## SrAuScS$_{3}$ (strontium gold scandium sulfide) (P2$_{1}$/m, monoclinic)
r2SCAN results
real part of the dielectric function at 633 nm: 6.5
imaginary part of the dielectric function at 633 nm: 3.4

## Ta$_{3}$W intermetallic (P4/mmm, tetragonal)
r2SCAN results
real part of the dielectric function at 633 nm: -0.45
imaginary part of the dielectric function at 633 nm: 12

## Sr2CoFeO6 (I4/mmm)
r²SCAN+U results
real part of the dielectric function at 633 nm: 4.4
imaginary part of the dielectric function at 633 nm: 9.4

## YAlC (Cmcm)
r²SCAN+rVV10 results
real part of the dielectric function at 633 nm: 7.3
imaginary part of the dielectric function at 633 nm: 13

## SrPd$_{3}$In$_{3}$ intermetallic (P6$_{3}$/m, hexagonal)
r2SCAN results
real part of the dielectric function at 633 nm: -12
imaginary part of the dielectric function at 633 nm: 16

## PdRh2Te6 (P-31m)
r²SCAN+rVV10 results
real part of the dielectric function at 633 nm: -3.9
imaginary part of the dielectric function at 633 nm: 24

## Y$_{3}$Mg$_{3}$Ag$_{2}$Zn intermetallic (P$\bar{6}$2m, hexagonal)
r2SCAN results
real part of the dielectric function at 633 nm: -11
imaginary part of the dielectric function at 633 nm: 16

## Ni$_{5}$Cu$_{2}$Zn intermetallic (I4/mmm, tetragonal)
r2SCAN results
real part of the dielectric function at 633 nm: -12
imaginary part of the dielectric function at 633 nm: 19

## In$_{15}$Sn$_{4}$Bi intermetallic (P4/mmm, tetragonal)
r2SCAN results
real part of the dielectric function at 633 nm: -36
imaginary part of the dielectric function at 633 nm: 23

## ScGaGe2 (I4/mmm)
r2SCAN results
real part of the dielectric function at 633 nm: -11
imaginary part of the dielectric function at 633 nm: 39

## CoIrSn4 (P4/mmm)
r2SCAN results
real part of the dielectric function at 633 nm: 3.2
imaginary part of the dielectric function at 633 nm: 18

## SrAu$_{2}$Al$_{3}$ intermetallic (C2/m, monoclinic)
r2SCAN results
real part of the dielectric function at 633 nm: -6.9
imaginary part of the dielectric function at 633 nm: 14